Calculated properties

alpha-sodium antimony disulfide, carriers: both by a calculation of masses (PBEsol's bands fitted to HSE06's, with spin-orbit coupling) => smallest principal electron effective mass (HSE06) 0.39 mₑ, HSE06 conduction-band effective mass in the heavy-mass direction 5.52 mₑ, electron density-of-states effective mass (HSE06) 1.02 mₑ, assured electron DOS mass m_de calculated with the HSE06 hybrid functional 0.52 mₑ, electron Fermi-surface complexity factor calculated with the HSE06 hybrid functional 2.3, assured Fermi surface complexity factor for electrons from HSE06 1.0